DFT results

Calculations on Sn2AgAs3 (space group Cc, No. 9) with r²SCAN yield a B0 of 56 GPa.

Calculations on a Rh2CeB2C(100) slab (space group I4/mmm, No. 139) (film thickness 3.8 Å) with r²SCAN yield a work function Φ of 4.03 eV.